{"formula": "C-type yttrium sesquioxide", "case": "substitutional F impurity at the O site next to a substitutional N impurity at the O site, charge -1, spin 1/2, about C1 symmetry, nucleus: Y with 5 O at 2.22 to 2.35 Å and 1 F at 2.43 Å, 4.02 Å from the atom with the most spin", "xc": "DD-PBE0 on HSE06 geometries", "remark": "hardly checked against measurements for such a metal; this charge is never the stable one; the orbital term is left out, and may be large; the isotropic part lacks core polarization", "isotropic hyperfine constant a of yttrium-89 [MHz]": -32.7, "axial component b of the ⁸⁹Y hyperfine tensor (where A∥ = a + 2b) [MHz]": -3.50}